DFT results

Compound  Space group  Functional  Phonon thermal conductivity at T = 300 K (Slack model) [W/mK]
Mg₁₆TeS₁₅  I4̄3m  Slack's formula on r2SCAN's elastic constants  0.9
TiGe₂O₆  C2/c  Slack's formula on r2SCAN+rVV10's elastic constants  6.1
Ba8CaZn7As8F8  I-4m2  Slack's formula on r2SCAN's elastic constants  1.6
Ca₁₆N₈BrF₇  P1̄  Slack's formula on r2SCAN's elastic constants  4.0
double perovskite MgBa₂TeO₆  -  Slack's formula on r2SCAN's elastic constants  15.7
Ag8InAl7Te16  I-4  Slack's formula on r2SCAN's elastic constants  0.5